First-principles data

| Compound | Space group | Method | Result | measured |
|---|---|---|---|---|
| CaMg8 | I4/mmm | DFT-r2SCAN | density 1.77 g cm⁻³; decomposition energy (negative if stable) 41 meV per atom; energy of cohesion 1.76 eV atom⁻¹; electronic DOS g(EF) 0.47 per eV per atom | - |
| monoclinic Ti₄NbC₄ | #12 | DFT-r2SCAN | density 5.30 g cm⁻³; decomposition energy (negative if stable) 0 meV per atom; energy of cohesion 7.10 eV atom⁻¹; electronic DOS g(EF) 0.30 per eV per atom | - |
| AgSn2As3 | Cc | r2SCAN+rVV10 | density 5.77 g cm⁻³; decomposition energy (negative if stable) 39 meV per atom; energy of cohesion 3.24 eV atom⁻¹; electronic DOS g(EF) 0.02 per eV per atom | - |
| orthorhombic YWB₄ | #55 | r2SCAN+rVV10 | density 8.29 g cm⁻³; decomposition energy (negative if stable) -44 meV per atom; energy of cohesion 6.97 eV atom⁻¹ | - |
| cubic Cs₂NaFeF₆ | #225 | r2SCAN+U | density 4.59 g cm⁻³; decomposition energy (negative if stable) -33 meV per atom | - |
| hexagonal Sc₅Si₃ | #193 | DFT-r2SCAN | density 3.26 g cm⁻³; decomposition energy (negative if stable) -90 meV per atom; energy of cohesion 5.08 eV atom⁻¹; electronic DOS g(EF) 0.60 per eV per atom | density = 3.3 g/cm³ (Mn5Si3 type) |
| Ba2ThZrO6 | C2/m | DFT-r2SCAN | density 6.97 g cm⁻³; decomposition energy (negative if stable) 35 meV per atom; energy of cohesion 6.86 eV atom⁻¹ | - |
| orthorhombic BaCd₂O₃ | #71 | DFT-r2SCAN | density 7.08 g cm⁻³; decomposition energy (negative if stable) 20 meV per atom; energy of cohesion 3.88 eV atom⁻¹ | - |
| orthorhombic K₂BaCdP₂ | #26 | r2SCAN+rVV10 | density 3.82 g cm⁻³; decomposition energy (negative if stable) -2 meV per atom; energy of cohesion 2.80 eV atom⁻¹ | - |
| cubic Co₂VGe | #225 | DFT-r2SCAN | density 8.56 g cm⁻³; decomposition energy (negative if stable) 36 meV per atom; energy of cohesion 4.73 eV atom⁻¹; electronic DOS g(EF) 0.72 per eV per atom | - |
| monoclinic Mg₂Ag₅Cd₅ | #12 | DFT-r2SCAN | density 8.45 g cm⁻³; decomposition energy (negative if stable) 19 meV per atom; energy of cohesion 2.03 eV atom⁻¹; electronic DOS g(EF) 0.26 per eV per atom | - |
| tetragonal Pb₃Sn | #115 | r2SCAN+rVV10 | density 7.78 g cm⁻³; decomposition energy (negative if stable) 207 meV per atom; energy of cohesion 2.99 eV atom⁻¹; electronic DOS g(EF) 0.19 per eV per atom | - |
| tetragonal Fe₈Ir | #139 | DFT-r2SCAN | density 9.67 g cm⁻³; decomposition energy (negative if stable) 6 meV per atom; energy of cohesion 5.02 eV atom⁻¹; electronic DOS g(EF) 0.67 per eV per atom | - |
| cubic Ca₄Se₃ | #221 | r2SCAN+rVV10 | density 3.26 g cm⁻³; decomposition energy (negative if stable) 82 meV per atom; energy of cohesion 4.34 eV atom⁻¹ | - |
| monoclinic Tl₂Ti₄O₉ | #12 | DFT-r2SCAN | density 5.88 g cm⁻³; decomposition energy (negative if stable) 1 meV per atom; energy of cohesion 6.07 eV atom⁻¹ | - |
| spinel ZnFe₂O₄ | - | DFT-r2SCAN | density 5.36 g cm⁻³; decomposition energy (negative if stable) 30 meV per atom; energy of cohesion 4.81 eV atom⁻¹ | density = 5.33 g/cm³ (293 K) |